At the HSE06 hybrid DFT level, Na2O7P2Pd (space group C2/c) shows a theoretical minimum vertical gap between the valence and conduction bands of 3.76 eV and a theoretical Eg (with SOC) of 3.68 eV. At the r2SCAN meta-GGA level, MgS4SnTl2 (space group I-42m) shows a crystal density of 5.50 g cm⁻³, a ΔE vs. competing phases of 26 meV atom⁻¹ and a cohesion energy of 3.38 eV per atom. At the r2SCAN meta-GGA level, the (0 2 1) surface of Ni2Te2Y5 (space group Cmcm) (no spin) shows a vacuum work function of 2.81 eV. According to r2SCAN meta-GGA, the (0 2 3) surface of As2Ba2Cd (space group Cmc21) (remark: may be polar) has a surface formation energy of 0.61 J/m^2. At the RPBE level, the (0 0 1) surface of B2Mo2Ti (space group P4/mbm) shows an E_ads of CO (RPBE) of -2.46 eV. At the r2SCAN meta-GGA level, the (30-1) surface of CdZn31O16Se16 (space group C2) shows a surface formation energy of 0.61 J/m^2. At the r2SCAN meta-GGA level, Ga4HgRh5 (space group P4/mmm) shows a magnetization M of 0.00 μB/atom. According to r2SCAN meta-GGA, the (1 1 0) surface of iron cobaltite (Co2FeO4) (space group Imma) has a surface formation energy of 1.31 J/m^2.